First-principles data

According to HSE06 on r2SCAN geometries, a Ga atom (bonded to 4 O; 3.60 Å from the defect) at an O vacancy (charge +2; the missing O was bonded to 1 Ga and 2 Zn; nearest metals Zn at 2.6 Å, Zn at 2.8 Å, Zn at 2.9 Å, Ga at 2.9 Å and Ga at 3.5 Å) in amorphous InGaZnO4 (remark: such values missed their lab check; a learned potential made the glass; the sign means little, as η is near 1) has a NQCC C_Q for Ga-71 of 20.7 MHz.